amorphous SiO2 with 4.1 Si-CH3 per nm², O atom (in a molecule with no bond to the surface; bonded to H and S; donating an H bond to O) of intact adsorbed MeSO3H, coverage 0.69 per nm² by r²SCAN ΔSCF on r²SCAN+rVV10 geometries (remark: not checked against measurements; one small patch, and a learned potential made the glass) -> core-level O 1s binding-energy shift (relative to O bonded to H and S in gaseous MeSO3H) -2.01 eV, initial-state part of the O 1s shift (relative to O bonded to H and S in gaseous MeSO3H) -0.89 eV, final-state (screening) part of the O 1s shift (relative to O bonded to H and S in gaseous MeSO3H) -1.12 eV
nitrided SiO2/Si(001), O atom (bonded to 2 Si at 1.64 Å with an angle of 134°; 2.7 Å from the defect's centre; 0.2 Å into the amorphous SiO2 from the interface) at a regular Si-Si bond with added H (charge +1; 1.2 Å into the Si from the interface) in a stack by r²SCAN ΔSCF on HSE06 geometries (remark: atoms' shifts narrowly missed their lab check; one small model of the interface) -> O 1s binding energy shift with respect to the same atom without the defect 0.75 eV
amorphous indium gallium zinc oxide with an atomic ratio of In:Ga:Zn = 1:4:1, O atom (neighbours Ga at 1.86 Å (which has 4 O), Ga at 2.02 Å (6 O), Ga at 2.13 Å (5 O), Ga at 2.20 Å (4 O); 2.82 Å from the defect) at an O vacancy holding two H (charge 0; as two H on metals; the missing O was bonded to 1 In and 2 Ga; nearest metals Ga at 2.1 Å, Ga at 2.4 Å, In at 2.5 Å, Ga at 2.9 Å and Ga at 3.3 Å) by r²SCAN ΔSCF (remark: not checked against measurements; a learned potential made the glass) -> ΔEB(O 1s) with respect to the pristine-film O average -0.10 eV
amorphous In-Zn oxide (In:Zn = 5:1), O atom (neighbours In at 2.08 Å (which has 6 O), In at 2.22 Å (6 O), Zn at 2.25 Å (5 O), In at 2.27 Å (6 O)), defect-free, quenched sample 2 by LAK ΔSCF on r²SCAN geometries (remark: not checked against measurements; a learned potential made the glass) -> ΔEB(O 1s) with respect to the pristine-film O average -0.43 eV
TaN(100) (cubic, clean, distorted), O atom (in CHO2; bonded to C, and to Ta of the surface; one of 2 alike) of reacted HCOOH (split into CHO2 (on Ta) and H (on N)), surface concentration Γ = 0.65 nm⁻² by r²SCAN ΔSCF on r²SCAN+rVV10 geometries (remark: not checked against measurements; the thin slab distorts; the surface is metastable, as it has a lower form; the slab is probably too thin, so it may be 0.4 eV off; other products may be lower) -> O 1s binding energy shift relative to O bonded to C in gas-phase HCOOH (work function of the adsorbate-free surface added) -2.97 eV, O 1s initial-state shift vs. C-bound O in HCOOH(g), adsorbate-free surface work function added 0.63 eV, screening term in ΔEB(O 1s) relative to C-bound O in HCOOH(g), with the adsorbate-free work function φ added to the Fermi-referenced EB -3.60 eV
Al2O3 on (0001)-oriented GaN, O atom (bonded to 2 Al at 1.80 to 1.81 Å and 1 Ga at 2.05 Å; 1.5 Å from the defect's centre; 0.8 Å into the amorphous Al2O3 from the interface at the Ga face (0001) of GaN) at an O vacancy (charge +2; 0.8 Å into the amorphous Al2O3 from the interface at the Ga face (0001) of GaN) in a stack by HSE06 ΔSCF (remark: atoms' shifts narrowly missed their lab check; one small model of the interface; the glass has partly ordered; includes a wider rearrangement of the stack) -> O 1s binding energy shift with respect to the same atom without the defect 1.77 eV
rutile TiO2 in P42/mnm, Mg on Ti's site, charge -2, atom: O with 2 Ti at 1.87 to 1.88 Å and 1 Mg at 2.04 Å, 2.0 Å from the defect by HSE06 ΔSCF on r²SCAN geometries (remark: such values missed their lab check) -> O 1s binding energy shift with respect to the pristine bulk -0.26 eV
amorphous Ga-Zn-O with Ga:Zn = 1:2, O atom (of those within 4 Å) whose 1s level changes most at an O vacancy (charge +2) by r²SCAN ΔSCF (remark: not checked against measurements; a learned potential made the glass; without the cell's charged background, about 0.2 eV higher per unit of positive charge; most sites include a lasting rearrangement of the glass) -> O 1s core-level shift (CLS) averaged over 7 sites and referenced to the mean O binding energy in the defect-free film 0.52 eV, O 1s binding energy minus its mean over O atoms in the defect-free film, lowest of 7 sites -0.04 eV, O 1s core-level binding energy shift relative to the O average in the defect-free film (maximum over 7 sites) 1.25 eV
β-Ga2O3, calcium substituting for gallium, charge -1, on the Ga site with 6 O at 1.94 to 2.07 Å, atom: O with 2 Ga at 1.79 Å and 1 Ca at 2.16 Å, 2.2 Å from the defect by HSE06 ΔSCF on r²SCAN geometries (remark: such values missed their lab check) -> oxygen 1s core-electron binding energy minus its value at the same site in the defect-free lattice -1.08 eV, O 1s BE shift referenced to the mean over O sites in the pristine host -0.95 eV
In2O3 in the amorphous state, O atom (of a hydroxyl; neighbours In at 2.10 Å (which has 4 O), In at 2.13 Å (5 O); H at 0.983 Å; 0.98 Å from the defect) at interstitial H (charge +1; as a hydroxyl; nearest metals In at 2.7 Å, In at 2.8 Å, In at 3.1 Å, In at 3.2 Å and In at 3.2 Å) by r²SCAN ΔSCF (remark: a learned potential made the glass; includes a lasting rearrangement of the glass; without the cell's charged background, about 0.2 eV higher per unit of positive charge) -> ΔEB(O 1s) with respect to the pristine-film O average 1.89 eV
bare Si0.5Ge0.5(100), with buckled dimers (p(2×2)), O atom (bonded to H and C) of intact adsorbed acetic acid, coverage 0.82 per nm² by r²SCAN ΔSCF on r²SCAN+rVV10 geometries (remark: not checked against measurements; one random arrangement of the alloy; less sure, as electrons probably drifted into a level that the hole pulls down) -> BE(O 1s) − BE(O 1s of O bonded to H and C in gaseous AcOH) -1.15 eV, final-state (screening) part of the O 1s shift (relative to O bonded to H and C in gaseous AcOH) -3.03 eV
monoclinic ZrO2, oxygen interstitial neighboring an oxygen interstitial, charge +2, atom: O with 2 O at 1.46 to 1.50 Å and 2 Zr at 2.31 to 2.55 Å, part of the defect by PBEsol ΔSCF on r²SCAN geometries (remark: such values missed their lab check; less sure, as charge may have moved towards the hole) -> O 1s BE shift referenced to the mean over O sites in the pristine host 5.06 eV
hydroxylated (-111) surface of monoclinic HfO2 with 2.3 terminal and 2.3 bridging OH groups per nm², O atom (in C12H27HfO3; bonded to C and Hf, and to Hf of the surface; one of 2 alike) of the adsorbed product of the step O-H* + Hf(OtBu)4 → O-Hf(OtBu)3* + tBuOH, surface concentration Γ = 0.76 nm⁻² by r²SCAN ΔSCF on r²SCAN+rVV10 geometries (remark: not checked against measurements; the product may have lower forms) -> core-level O 1s binding-energy shift (relative to O bonded to C and Hf in gaseous Hf(OtBu)4) 0.28 eV, initial-state part of the O 1s shift (relative to O bonded to C and Hf in gaseous Hf(OtBu)4) 1.38 eV, final-state (screening) part of the O 1s shift (relative to O bonded to C and Hf in gaseous Hf(OtBu)4) -1.10 eV
W(110)/m-HfO2(010)/W(110) (+5.6 O/nm²), O atom (bonded to 2 Hf at 2.02 to 2.05 Å and 1 W at 2.05 Å; 1.9 Å into the monoclinic HfO2(010) from the electrode's outer plane) in a stack by LAK ΔSCF on r²SCAN geometries (remark: atoms' shifts narrowly missed their lab check; one small model of the interface; the shift's zero is unsure by a few tenths of an eV) -> ΔEB(O 1s) relative to the m-HfO2(010) average taken 3–5.5 Å from the metal electrode -0.31 eV
amorphous In-Zn-O with In:Zn = 1:5, O atom (neighbours Zn at 1.93 Å (which has 4 O), Zn at 1.93 Å (4 O), In at 2.01 Å (4 O); 2.78 Å from the defect) at an O vacancy holding one H (charge +1; as H on metal; the missing O was bonded to 3 In; nearest metals In at 2.1 Å, In at 2.2 Å, In at 2.9 Å, In at 3.5 Å and Zn at 3.6 Å) by LAK ΔSCF on r²SCAN geometries (remark: not checked against measurements; a learned potential made the glass; without the cell's charged background, about 0.2 eV higher per unit of positive charge) -> ΔEB(O 1s) with respect to the pristine-film O average -0.11 eV
alpha-Al2O3, palladium substituting for aluminum, charge +1, atom: O with 3 Al at 1.86 to 1.98 Å and 1 Pd at 1.98 Å, 2.0 Å from the defect by PBEsol ΔSCF on r²SCAN geometries (remark: such values missed their lab check) -> O 1s binding energy shift with respect to the pristine bulk 0.48 eV